Calculated properties

Task: estimate the rev-vdW-DF2 result for an ordered monolayer of the alcohol C8H18O (R-OH → RO* + ½ H2, R = octyl) on bare Co(0001) substrate (5.44 molecules/nm², 2 per cell) (remark: not checked against measurements; uncertain by about 0.2 μB).
Answer: change in the ferromagnetic slab's spin moment on coating 0.0 μB per molecule